r2SCAN+DMFT at 600 K with a fixed double counting, paramagnetic run on NdRuSi2 in P21/m (remark: 4f levels left out; 4f moments left out) finished: paramagnetic DMFT band gap = 0.0 eV, effective mass enhancement from dynamical mean-field theory = 1.03, Sommerfeld coefficient γ per formula unit from DMFT = 3.9 mJ/(mol K²), DMFT instantaneous local magnetic moment = 1.4 Bohr magnetons, local magnetic moment at long times in dynamical mean-field theory = 0.01 Bohr magnetons
PBEsol+DMFT at 600 K with a fixed double counting, paramagnetic run on HfTiMnNiSi₂ in P2₁/m, monoclinic, double counting: fixed, bands: pbesol, kelvin: 600 finished: paramagnetic DMFT band gap = 0.0 eV, effective mass enhancement from dynamical mean-field theory = 2.74, Sommerfeld coefficient γ per formula unit from DMFT = 39.2 mJ/(mol K²), local magnetic moment at long times in dynamical mean-field theory = 1.71 Bohr magnetons, DMFT instantaneous local magnetic moment = 2.54 Bohr magnetons
r2SCAN+DMFT at 600 K with a fixed double counting, paramagnetic run on LiMgSc3V2N6 in R3m, double counting: fixed, bands: r2scan, kelvin: 600 finished: paramagnetic DMFT band gap = 0.0 eV, largest long-time local moment (z component, paramagnetic DMFT) = 1.08 Bohr magnetons, highest DMFT-calculated instantaneous local moment along the quantization axis = 2.00 Bohr magnetons
PBEsol+DMFT at 600 K with a fixed double counting, paramagnetic run on Fe₆NiRh₄Ga in P2/m, monoclinic, double counting: fixed, bands: pbesol, kelvin: 600 finished: paramagnetic DMFT band gap = 0.0 eV, largest long-time local moment (z component, paramagnetic DMFT) = 2.75 Bohr magnetons, highest DMFT-calculated instantaneous local moment along the quantization axis = 2.93 Bohr magnetons
PBEsol+DMFT at 600 K with a fixed double counting, paramagnetic run on CaTi2C14S4 in P-1, double counting: fixed, bands: pbesol, kelvin: 600 finished: paramagnetic DMFT band gap = 0.0 eV, effective mass enhancement from dynamical mean-field theory = 1.83, Sommerfeld coefficient γ per formula unit from DMFT = 47.1 mJ/(mol K²), largest long-time local moment (z component, paramagnetic DMFT) = 0.72 Bohr magnetons, highest DMFT-calculated instantaneous local moment along the quantization axis = 1.62 Bohr magnetons
r2SCAN+DMFT at 600 K with a fixed double counting, paramagnetic run on NbMn₂C₂ in P3̄, trigonal, double counting: fixed, bands: r2scan, kelvin: 600 finished: paramagnetic DMFT band gap = 0.0 eV, largest long-time local moment (z component, paramagnetic DMFT) = 0.50 Bohr magnetons, highest DMFT-calculated instantaneous local moment along the quantization axis = 1.95 Bohr magnetons
r2SCAN+DMFT at 600 K with a fixed double counting, paramagnetic run on Nb₂Fe in I4/mmm, tetragonal, double counting: fixed, bands: r2scan, kelvin: 600 finished: paramagnetic DMFT band gap = 0.0 eV, largest long-time local moment (z component, paramagnetic DMFT) = 0.60 Bohr magnetons, highest DMFT-calculated instantaneous local moment along the quantization axis = 1.81 Bohr magnetons
r2SCAN+DMFT at 600 K with J = 1 eV and a fixed double counting, paramagnetic run on TiFe₂Zn in Fm3̄m, cubic, j: 1.0, double counting: fixed, bands: r2scan, kelvin: 600 finished: paramagnetic DMFT band gap = 0.0 eV, largest long-time local moment (z component, paramagnetic DMFT) = 0.99 Bohr magnetons, highest DMFT-calculated instantaneous local moment along the quantization axis = 2.01 Bohr magnetons
PBEsol+DMFT at 600 K with a fixed double counting, paramagnetic run on Sc4Fe2NiBe in R-3m, double counting: fixed, bands: pbesol, kelvin: 600 finished: paramagnetic DMFT band gap = 0.0 eV, effective mass enhancement from dynamical mean-field theory = 1.42, Sommerfeld coefficient γ per formula unit from DMFT = 27.8 mJ/(mol K²), largest long-time local moment (z component, paramagnetic DMFT) = 0.55 Bohr magnetons, highest DMFT-calculated instantaneous local moment along the quantization axis = 1.85 Bohr magnetons
PBEsol+DMFT at 600 K with a fixed double counting, paramagnetic run on Fe₄GaS₈ in F4̄3m, cubic, double counting: fixed, bands: pbesol, kelvin: 600 finished: paramagnetic DMFT band gap = 0.0 eV, effective mass enhancement from dynamical mean-field theory = 1.34, Sommerfeld coefficient γ per formula unit from DMFT = 31.2 mJ/(mol K²), largest long-time local moment (z component, paramagnetic DMFT) = 0.26 Bohr magnetons, highest DMFT-calculated instantaneous local moment along the quantization axis = 1.68 Bohr magnetons
r2SCAN+DMFT at 600 K with a fixed double counting, paramagnetic run on FeMo3S8 in Pm, double counting: fixed, bands: r2scan, kelvin: 600 finished: paramagnetic DMFT band gap = 0.0 eV, largest long-time local moment (z component, paramagnetic DMFT) = 0.57 Bohr magnetons, highest DMFT-calculated instantaneous local moment along the quantization axis = 1.76 Bohr magnetons
r2SCAN+DMFT at 600 K with a fixed double counting, paramagnetic run on Fe₂Ni₄N in Cmmm, orthorhombic, double counting: fixed, bands: r2scan, kelvin: 600 finished: paramagnetic DMFT band gap = 0.0 eV, largest long-time local moment (z component, paramagnetic DMFT) = 2.54 Bohr magnetons, highest DMFT-calculated instantaneous local moment along the quantization axis = 2.77 Bohr magnetons
r2SCAN+DMFT at 600 K with a fixed double counting, paramagnetic run on K₅Hf₃Ti₄Te₁₄ in P3̄m1, trigonal, double counting: fixed, bands: r2scan, kelvin: 600 finished: paramagnetic DMFT band gap = 0.0 eV, largest long-time local moment (z component, paramagnetic DMFT) = 1.04 Bohr magnetons, highest DMFT-calculated instantaneous local moment along the quantization axis = 1.72 Bohr magnetons
PBEsol+DMFT at 600 K with a fixed double counting, paramagnetic run on NaNb6Se8 in P-3 finished: paramagnetic DMFT band gap = 0.0 eV, effective mass enhancement from dynamical mean-field theory = 1.10, Sommerfeld coefficient γ per formula unit from DMFT = 6.8 mJ/(mol K²), highest DMFT-calculated instantaneous local moment along the quantization axis = 1.66 Bohr magnetons, largest long-time local moment (z component, paramagnetic DMFT) = 0.06 Bohr magnetons
PBEsol+DMFT at 600 K with a fixed double counting, paramagnetic run on VCrMn₄Co₆B₆ in Pmm2, orthorhombic, double counting: fixed, bands: pbesol, kelvin: 600 finished: paramagnetic DMFT band gap = 0.0 eV, largest long-time local moment (z component, paramagnetic DMFT) = 2.20 Bohr magnetons, highest DMFT-calculated instantaneous local moment along the quantization axis = 2.78 Bohr magnetons
PBEsol+DMFT at 600 K with a fixed double counting, paramagnetic run on Ti₂Mn₃Si in P6₃/mmc, hexagonal, double counting: fixed, bands: pbesol, kelvin: 600 finished: paramagnetic DMFT band gap = 0.0 eV, effective mass enhancement from dynamical mean-field theory = 1.80, Sommerfeld coefficient γ per formula unit from DMFT = 27.9 mJ/(mol K²), largest long-time local moment (z component, paramagnetic DMFT) = 0.83 Bohr magnetons, highest DMFT-calculated instantaneous local moment along the quantization axis = 2.18 Bohr magnetons